Calculated properties

When the reaction Ni(EtCp)2* → Ni(EtCp)* + (EtCp)* on Ni/Si-terminated NiSi(111) precovered with 1.3 (EtCp) per nm² (1.54 nm² cell) is calculated with RPBE//rev-vdW-DF2 (remark: DFT didn't follow the whole path), the intrinsic activation energy of the surface step, from the adsorbed reactant is 1.53 eV and the activation energy of the reverse reaction from the separately adsorbed products is 3.27 eV. When the reaction MoO2(acac)2* → MoO2(acac)* + acac* on Mo(110) precovered with 14.3 Al per nm² (1.75 nm² cell, acac: acetylacetonate) is calculated with r2SCAN+rVV10//rev-vdW-DF2 (remark: the same calculation in rev-vdW-DF2 missed its lab check on clean surfaces' barriers; the barrier may be too high, as the path starts above the reactants' lowest state; a lower path, on which other bonds change too, may exist; only an estimate, as no saddle converged; further bonds break past the saddle), the intrinsic activation energy of the surface step, from the adsorbed reactant is 1.84 eV, the transition-state energy relative to the gas-phase reactant is -4.16 eV and the ETS(covered) − ETS(clean), both relative to the gas phase is 2.41 eV. We ran rev-vdW-DF2 on the reaction CH3CH(CH3)OH* → CH3C(CH3)OH* + H* on Ru(0001) precovered with 1.9 chd per nm² (1.59 nm² cell, chd: 1,3-cyclohexadiene) (remark: this method missed its lab check on clean surfaces' barriers) and found that its intrinsic activation energy of the surface step, from the adsorbed reactant is 0.86 eV. When bond cleavage in H2O* to yield OH* and H* on Rh(211) with an acetylacetonate adlayer of 1.7 ligands nm⁻² (1.78 nm² cell, acac: acetylacetonate) is calculated with rev-vdW-DF2 (remark: this method missed its lab check on clean surfaces' barriers), the intrinsic activation energy of the surface step, from the adsorbed reactant is 0.90 eV and the activation energy of the reverse reaction from the separately adsorbed products is 1.15 eV. When the reaction Zr(cyclo[CCHCHCHCH])CpCl2* → ZrCpCl2* + cyclo[CCHCHCHCH]* on Al-terminated D023-ZrAl3(110) is calculated with rev-vdW-DF2 (remark: this method missed its lab check), the intrinsic activation energy of the surface step, from the adsorbed reactant is 0.38 eV. When the step HCOOH* → COOH* + H* on hfac-precovered Ir(211) (1.6 hfac/nm²) (1.82 nm² cell, hfac: hexafluoroacetylacetonate) is calculated with rev-vdW-DF2 (remark: this method missed its lab check on clean surfaces' barriers; the barrier may be too high, as the path starts above the reactants' lowest state; the path may rise further; only an estimate, as no saddle converged), the intrinsic activation energy of the surface step, from the adsorbed reactant is 0.56 eV and the activation energy of the reverse reaction from the separately adsorbed products is 1.35 eV. We ran r2SCAN+rVV10//rev-vdW-DF2 on the reaction CH3CH(CH3)CH3* → CH3CH(CH2)CH3* + H* on Al/Cu-terminated η2-CuAl(001) (axes b < c < a) (remark: the same calculation in rev-vdW-DF2 missed its lab check) and found that its intrinsic activation energy of the surface step, from the adsorbed reactant is 1.44 eV and its transition-state energy relative to the gas-phase reactant is 1.03 eV. We ran rev-vdW-DF2 on the reaction P(CH3)2* → PCH3* + CH3* on Al/Cu-terminated θ-CuAl2(101) (remark: this method missed its lab check; the surface itself rearranges) and found that its intrinsic activation energy of the surface step, from the adsorbed reactant is 1.52 eV. When the reaction SiH2Cl2* → SiH2Cl* + Cl* on Si-terminated IrSi(011) (axes b < a < c) precovered with 2.5 CH2CHCH2 per nm² (1.57 nm² cell) is calculated with optB88-vdW//rev-vdW-DF2 (remark: the same calculation in rev-vdW-DF2 missed its lab check on clean surfaces' barriers; DFT didn't follow the whole path), the intrinsic activation energy of the surface step, from the adsorbed reactant is 0.53 eV, the activation energy of the reverse reaction from the separately adsorbed products is 2.06 eV and the transition-state energy relative to the gas-phase reactant is 0.04 eV. We ran optB88-vdW//rev-vdW-DF2 on the reaction Ni(CH2CHCH2)(Cp)* → Ni(CH2CCH2)(Cp)* + H* on Si-terminated NiSi2(111) precovered with 15.6 Ni per nm² (1.15 nm² cell) (remark: the same calculation in rev-vdW-DF2 missed its lab check on clean surfaces' barriers) and found that its intrinsic activation energy of the surface step, from the adsorbed reactant is 1.19 eV and its transition-state energy relative to the gas-phase reactant is -1.11 eV. When H transfer from adsorbed CH3CH2C to the Si/Ti-terminated C54-TiSi2(131) surface (unit cell with a < b < c) to give CH3CHC* and H* is calculated with optB88-vdW//rev-vdW-DF2 (remark: the same calculation in rev-vdW-DF2 missed its lab check), the intrinsic activation energy of the surface step, from the adsorbed reactant is 0.69 eV. We ran RPBE//rev-vdW-DF2 on AlH3Cl_ads → AlH3_ads + Cl_ads on aluminum-terminated Ni2Al3(10-11) and found that its intrinsic activation energy of the surface step, from the adsorbed reactant is 0.44 eV. We ran r2SCAN+rVV10//rev-vdW-DF2 on the reaction Al(C2H5)3* → Al(C2H5)2* + C2H5* on Al-terminated RuAl(100) precovered with 1.9 dmbd per nm² (1.61 nm² cell, dmbd: 2,3-dimethylbutadiene) (remark: the same calculation in rev-vdW-DF2 missed its lab check on clean surfaces' barriers; the layer rearranges into a higher form than its reference, and a lower one may exist) and found that its intrinsic activation energy of the surface step, from the adsorbed reactant is 1.70 eV and its transition-state energy relative to the gas-phase reactant is 0.51 eV. We ran RPBE//rev-vdW-DF2 on the reaction Si2H6* → 2 SiH3* on Si-terminated CoSi2(111) precovered with 0.7 iPr-dad per nm² (1.49 nm² cell, iPr-dad: 1,4-diisopropyl-1,4-diazabutadiene) (remark: the reactant is unbound in this method, so this means little) and found that its intrinsic activation energy of the surface step, from the adsorbed reactant is 1.01 eV. When AlClI2_ads → AlI2_ads + Cl_ads on aluminum-terminated NiAl(100) is calculated with optB88-vdW//rev-vdW-DF2 (remark: the same calculation in rev-vdW-DF2 missed its lab check), the intrinsic activation energy of the surface step, from the adsorbed reactant is 0.29 eV and the transition-state energy relative to the gas-phase reactant is -2.82 eV. When HI(ads) → H(ads) + I(ads) on TaSi2(10-12) (Si termination) with 6.5 I nm⁻² preadsorbed (1.53 nm² cell) is calculated with optB88-vdW//rev-vdW-DF2 (remark: the same calculation in rev-vdW-DF2 missed its lab check on clean surfaces' barriers; the surface itself rearranges; an adsorbed state may be short-lived; the barrier may be too high, as the path starts above the reactants' lowest state; the layer rearranges into a higher form than its reference, and a lower one may exist; the search may have missed a lower arrangement of the layer), the intrinsic activation energy of the surface step, from the adsorbed reactant is 1.12 eV.